crystal, symmetry, system, method, remark, result
BiAs3Se6, P21/m, "(010) surface, 7.7 Å film", HISS, -, calculated direct band gap 1.405 eV
Mo3 Se3 Te5 W1, No. 1, "Br_Te center (site 2 of 5), sublattice concentration 1/10", DFT (PBEsol), doubtful, total spin moment per cell 0.244 Bohr magnetons; largest atomic spin magnetic moment 0.078 Bohr magnetons
Ca1 La2 Pd1, -, "(100)-cut slab, ca. 11 Å thick, in the ordered crystal's own setting", HSE12s, doubtful: this k-mesh is coarse for a metal, work function Φ 2.74 eV
Hf1 N3 Nb1 Ti1, No. 156, "(112̄0)-oriented surface, 6.2 Å thick", r2SCAN meta-GGA, -, mean NN distance 2.044 Å; slab thickness between the outermost nuclei 4.754 Å; shortest interatomic distance 1.949 Å
Cu1 Ru1, No. 187, -, DFT (PBEsol), -, formation energy 0.34 eV/atom
Co1 Ge1 Sc1, No. 189, "(101̄0)-oriented surface, 5.5 Å thick", HSE06 hybrid DFT, "doubtful: the cells may be in different spin or electronic states, so their differences needn't come from the stated change", work function Φ 3.31 eV
clinopyroxene cobalt metagermanate, -, "(001)-oriented surface, 9.9 Å thick", r²SCAN+rVV10, -, total magnetic moment per atom 0.60 μB/atom
InRhO3, Pnma, "(001) surface, 10.5 Å film", HSE03, -, calculated direct band gap 1.988 eV